Simulation summary

| Compound | System | Functional | Remark | Result |
|---|---|---|---|---|
| the reaction SiH2OH* → SiH2* + OH* on Mo/Si-terminated tetragonal MoSi2(110) | - | rev-vdW-DF2 | not checked against measurements | reaction energy relative to isolated adsorbed species, without coadsorbate interactions -0.07 eV |
| SiO2(101) (α-cristobalite, 4.9 single silanols/nm²) | reaction O-SiH(NMe2)2* + OH → O-SiH(NMe2)(OH)* + NMe2 (ligand's substitution by a radical; following O-H* + SiH(NMe2)3 → O-SiH(NMe2)2* + HNMe2; the grafted Si is bonded to one O of the surface), 1.63 nm² cell | HSE06-D3(BJ)//r2SCAN+rVV10 | not checked against measurements | energy of reaction ΔEr (reactants and products both separated) -1.43 eV; ΔE_rxn (separated reactants → separated products, best site found) -1.51 eV; energy change on going from infinitely separated reactants to surface-bound products, before any desorb -2.17 eV; gaseous product desorption energy 0.74 eV |
| decomposition of SiH2Cl2* to SiH2Cl* + Cl* over silicon-terminated Mo3Si(110) with preadsorbed bromine (7.4 atoms/nm²) | 1.35 nm² cell | RPBE//rev-vdW-DF2 | not checked against measurements | reaction energy relative to isolated adsorbed species, without coadsorbate interactions 2.38 eV |
| cleavage of AlH2I* into AlHI* and H* on the Al/Cu-terminated (101) surface of θ-phase CuAl2 | - | RPBE//rev-vdW-DF2 | this method puts whole depositions too far uphill | reaction energy relative to isolated adsorbed species, without coadsorbate interactions -0.18 eV |
| the reaction CH3CH2CH2* → CH3CH2CH* + H* on Al/Cu-terminated η2-CuAl(001) (axes b < c < a) | - | optB88-vdW//rev-vdW-DF2 | not checked against measurements | reaction energy relative to isolated adsorbed species, without coadsorbate interactions 0.42 eV |
| the reaction SiH2I2* → SiHI2* + H* on Co/Si-terminated CoSi(100) precovered with 3.4 CH2CHCH2 per nm² | 1.17 nm² cell | RPBE//rev-vdW-DF2 | not checked against measurements; the layer rearranges into a higher form than its reference, and a lower one may exist; it may split as it lands | reaction energy relative to isolated adsorbed species, without coadsorbate interactions -0.30 eV |
| loss of one F atom from adsorbed Hf(NH2)F3 to the Hf/N-terminated HfN(100) surface, leaving Hf(NH2)F2* and F* | - | RPBE//rev-vdW-DF2 | this method puts whole depositions too far uphill | reaction energy relative to isolated adsorbed species, without coadsorbate interactions 0.16 eV |
| amorphous SiBCN (hydrogen content 8 at.%, cell composition Si28B24N54C8H10) | reaction Si-N + HBr → Si-Br + H-N of one molecule with one Si-N bond, at one 1.76 Å bond picked for a low transition state, with the attacked Si bonded to 4 N, and the leaving N to 1 H and 2 Si at angles of 123° and 123° to the bond | rev-vdW-DF2 on r2SCAN+rVV10 geometries | the same calculation in r2SCAN+rVV10 missed its lab check on reaction energies; the glass is a bond-switching model; this glass's gap and easiest reactions may be those of defects; the molecule splits at another bond first; the attacked bond doesn't fully break | product-state energy with the free molecule plus empty glass as the zero of energy (negative = more stable) -0.98 eV |
| (2×1) Si(100) with F on every dimer atom, one each | etch step (*O)2(*SiF)SiF + F(g) → (*O)2SiF2 + *SiF• (F• breaking the Si-Si dimer bond; O inserted in two of its back bonds), 1.18 nm² cell | ωB97M-V//r2SCAN+rVV10 | not checked against measurements | reaction energy from the separated reactants to the product -4.31 eV |
| the reaction Ti(CH3CH(CH3)O)2* → Ti(CH3CH(CH3)O)(CH3C(CH3)O)* + H* on Si/Ti-terminated C54-TiSi2(131) (axes a < b < c) | - | RPBE//rev-vdW-DF2 | this method puts whole depositions too far uphill | reaction energy relative to isolated adsorbed species, without coadsorbate interactions 0.55 eV |
| dissociation of adsorbed H2 into 2 adsorbed H atoms on Ir(111) at a N precoverage of 5.8 nm⁻² | 1.03 nm² cell | optB88-vdW//rev-vdW-DF2 | not checked against measurements; a stray imaginary mode, so a lower structure may lie near | reaction energy relative to isolated adsorbed species, without coadsorbate interactions -0.74 eV |
| amorphous sp²-bonded BN | reaction B-N + HBr → B-Br + H-N of one molecule with one B-N bond, mean over 3 typical bonds | PBE0-D3(BJ) on r2SCAN+rVV10 geometries | the same calculation in r2SCAN+rVV10 missed its lab check on reaction energies; the glass is a bond-switching model; many such bonds gave no path; at some sites the attacked bond doesn't fully break | product-state energy with the free molecule plus empty glass as the zero of energy (negative = more stable) 1.30 eV |